When tetragonal BaVO₂H (P4/mmm) is calculated with r²SCAN+SOC, the density of states N(E) averaged over approximately EF ± 0.2 eV is 0.340 states/eV per atom, the largest on-site spin moment is 1.829 Bohr magnetons and the highest atom-resolved orbital moment mL in absolute value is 0.018 Bohr magnetons.

When YCuP2 (I-4m2) is calculated with WC, the density of states N(E) averaged over approximately EF ± 0.2 eV is 0.277 states/eV per atom and the mean Fermi velocity ⟨vF⟩ is 4.592 10⁵ m/s.